According to r2SCAN+U, CrBF₆ [P-1, #2] has a magnetic moment per atom of 0.00 μB per atom.
At the r2SCAN+U+rVV10 level, MnWO4(SeO3) [P21/c] shows a maximum local magnetic moment of 2.56 μ_B, a spontaneous magnetization of 0.00 T and an E(lowest non-FM order) − E(FM) of -5 meV per magnetic atom.
According to r2SCAN, LiCu₃Ga₄S₈(1 1 0) [P-4, #81] has a surface energy of 0.55 J/m^2.
According to r2SCAN, KTlBiF₆ [Pc, #7] has a magnetic moment per atom of 0.00 μB per atom.
At the r2SCAN level, ScTiVN₃ [P3m1, #156] shows a magnetic moment per atom of 0.00 μB per atom.
According to r2SCAN, LaHfO [P4/nmm, #129] has a cell volume per atom of 22.2 Å³ per atom.
At the r2SCAN+U+rVV10 level, CrC3O6 [P-1] (remark: the magnetic order is undecided) shows a maximum local magnetic moment of 2.37 μ_B, a spontaneous magnetization of 0.00 T and an E(lowest non-FM order) − E(FM) of -2 meV per magnetic atom.
At the r2SCAN+U level, WMoO4 [Pmc21] shows a spin-spiral stabilization energy relative to the most stable collinear configuration of 0.0 meV per magnetic atom, a spin-spiral rotation angle per unit length of 0 ° per nm, an angular deviation δθ from collinearity for the nearest twisted spin pair in the magnetic spiral of 0.00 degrees and a fraction of the spin-twist energy cost canceled by competing exchange interactions of 40 %.